{"compound": "Ag6InSb", "space_group": "P4/mmm, #123", "method": "r²SCAN", "states at the Fermi level per eV per atom of its element (Ag 4d)": 0.045, "states at the Fermi level per eV per atom of its element (In 5s)": 0.12, "states at the Fermi level per eV per atom of its element (In 5p)": 0.48, "states at the Fermi level per eV per atom of its element (Sb 5s)": 0.049, "states at the Fermi level per eV per atom of its element (Sb 5p)": 0.51}
{"compound": "K3CePa3Se8", "space_group": "R-3m, #166", "method": "r2SCAN+rVV10", "states at the Fermi level per eV per atom of its element (Ce 5d)": 0.30, "states at the Fermi level per eV per atom of its element (Ce 4f)": 0.39, "states at the Fermi level per eV per atom of its element (Pa 6d)": 0.80, "states at the Fermi level per eV per atom of its element (Pa 5f)": 1.01, "states at the Fermi level per eV per atom of its element (Se 4p)": 0.061}
{"compound": "CrCo5Ir6", "space_group": "Immm, #71", "method": "r²SCAN", "states at the Fermi level per eV per atom of its element (Cr 3d)": 0.56, "states at the Fermi level per eV per atom of its element (Co 3d)": 1.22, "states at the Fermi level per eV per atom of its element (Ir 5d)": 0.83}
{"compound": "TiSe5", "space_group": "Cmcm, #63", "method": "r2SCAN+rVV10", "states at the Fermi level per eV per atom of its element (Ti 3d)": 0.017, "states at the Fermi level per eV per atom of its element (Se 4p)": 0.005}